First-principles data

The (Cl_O + V_O) complex in monoclinic zirconia (P21/c) (charge +3, on the O site with 3 Zr at 2.05 to 2.16 Å, atom: Zr with 5 O at 2.00 to 2.18 Å and 1 Cl at 2.51 Å, 2.4 Å from the defect) was studied in r²SCAN ΔSCF (remark: such values missed their lab check, which had only other elements), where its Zr 3d XPS chemical shift relative to the defect-free host equals 0.72 eV, its Zr 3d BE shift due to initial-state effects, relative to the perfect lattice equals 0.74 eV and its screening contribution to the Zr 3d binding-energy shift with respect to the pristine crystal equals -0.02 eV.
Within PBEsol ΔSCF on HSE06 geometries, a Zr atom (bonded to 6 O at 2.06 to 2.33 Å; 2.3 Å from the defect's centre; 0.9 Å into the orthorhombic Hf0.5Zr0.5O2 from the interface) at an O vacancy (charge -2; 0.3 Å into the orthorhombic Hf0.5Zr0.5O2 from the interface) in a stack of o-Hf0.5Zr0.5O2(100)/a-SiO2 heterostructure (remark: atoms' shifts narrowly missed their lab check; one small model of the interface; the alloy is an ordered stand-in) is found to have a core-level Zr 3d binding-energy shift (relative to the mean line inside the orthorhombic Hf0.5Zr0.5O2 without the defect) of -1.57 eV, an initial-state part of the Zr 3d shift (relative to the mean line inside the orthorhombic Hf0.5Zr0.5O2 without the defect) of -0.97 eV and a final-state contribution to the Zr 3d core-level shift relative to the average line inside defect-free orthorhombic Hf0.5Zr0.5O2 of -0.60 eV.
V_Zr in ordered Hf0.5Zr0.5O2 (Pc) (polar orthorhombic phase, Hf and Zr in alternate (001) planes, charge -2, atom: Zr with 6 O at 2.00 to 2.27 Å, 3.8 Å from the defect) was studied in r²SCAN ΔSCF (remark: such values missed their lab check, which had only other elements), where its Zr 3d XPS chemical shift relative to the defect-free host equals -0.20 eV, its Zr 3d BE shift due to initial-state effects, relative to the perfect lattice equals -0.20 eV and its screening contribution to the Zr 3d binding-energy shift with respect to the pristine crystal equals 0.00 eV.